DFT results

formula & space group & case & theory & remark & result \\
\hline
anatase titanium dioxide & - & cobalt atom occupying a titanium lattice site (Co_Ti), net spin 1 μB at charge 0 and 2 μB at charge -1, in a metastable form at charge -1 & HISS & the same atoms are lower as another defect; a lower electronic state was found; such values missed their lab check & Franck–Condon shift d_FC in charge state 0, from the geometry of charge state -1 1.09 eV; Huang–Rhys S of the final charge state 0 after a vertical transition at the geometry of charge state -1 18; effective phonon energy ħΩ in charge state 0, along the 0/-1 configuration coordinate 54 meV; Franck–Condon shift d_FC in charge state -1, from the geometry of charge state 0 1.13 eV; Huang–Rhys S of the final charge state -1 after a vertical transition at the geometry of charge state 0 20; effective phonon energy ħΩ in charge state -1, along the 0/-1 configuration coordinate 52 meV \\
ordered Hf0.5Zr0.5O2 & Pc & pair made of a magnesium atom occupying a hafnium lattice site and the hydrogen interstitial (Mg_Hf–H_i), net spin 1 μB at charge 0 and 0 μB at charge -1, in a metastable form at charge 0 & DD-r2SCAN & one charge is never the lowest (negative U); from an extrapolated curve; such values missed their lab check & Franck–Condon shift d_FC in charge state 0, from the geometry of charge state -1 1.20 eV; Huang–Rhys S of the final charge state 0 after a vertical transition at the geometry of charge state -1 35 \\